First-principles data

## Ti2Ga3 on ZnO(0001)
r²SCAN results
interfacial energy: -1.65 J m⁻²

## α-Ga<sub>2</sub>O<sub>3</sub>(0001) covered by Ta<sub>2</sub>C
r²SCAN with HSE06 band edges results
remark: this method failed its lab check
n-type Schottky barrier height: -0.04 eV
p-type Schottky barrier height: 4.66 eV

## AlGaSb<sub>2</sub>(001) covered by NbNi<sub>3</sub>
r²SCAN results
interfacial energy: 0.60 J m⁻²

## F-43m VFeSb(110) on Cm AlGa3N4(010) [wurtzite (11-20)]
r²SCAN+rVV10 results
W<sub>sep</sub>: 2.02 J m⁻²
smallest cross-interface atomic separation: 1.95 Å
interfacial dipole shift: -0.08 eV

## H as an interstitial at the interface of NiSi2(111) on Si(111), type A, 1.95×10¹⁴ per cm²
r²SCAN results
remark: another sort of site lies lower; an idealized interface; this method failed its lab check
electron SBH: 0.44 eV
Schottky barrier height to p-type material, φ<sub>Bp</sub>: 0.34 eV

## GaN(000-1) covered by Re<sub>3</sub>B
r²SCAN results
interfacial energy: 2.79 J m⁻²

## ZnO(000-1) covered by TiRh<sub>3</sub>
r²SCAN with HSE06 band edges results
remark: this method failed its lab check
n-type Schottky barrier height: 0.19 eV
p-type Schottky barrier height: 2.31 eV

## P-4m2 InGaP2(001) [zincblende (100)] on I-42d ZnSnP2(100), fit 2
r²SCAN+rVV10 results
remark: not checked against measurements
VBO (InGaP<sub>2</sub> relative to ZnSnP<sub>2</sub>): -0.08 eV
CBO (InGaP<sub>2</sub> relative to ZnSnP<sub>2</sub>): 0.01 eV

## CaCrO<sub>4</sub>(101)/InP(100) heterointerface
r²SCAN+rVV10 with HSE06 band edges results
VBO (CaCrO<sub>4</sub> relative to InP): -3.06 eV
CBO (CaCrO<sub>4</sub> relative to InP): -0.88 eV

## SiO<sub>2</sub>(amorphous)/HfO<sub>2</sub>(largely crystalline) with a layer of 50% Mg–50% Nb mixed oxide containing 10.9×10¹⁴ cations/cm²
r²SCAN with HSE06's opening results
remark: a learned potential made the glass; this method failed its lab check
computed E<sub>g</sub>(slab): 4.095 eV

## TaB on BeTe(001)
r²SCAN results
interfacial energy: 2.36 J m⁻²

## Nb3In on GaSb(001)
r²SCAN with HSE06 band edges results
remark: this method failed its lab check
n-type Schottky barrier height: 0.45 eV
p-type Schottky barrier height: 0.09 eV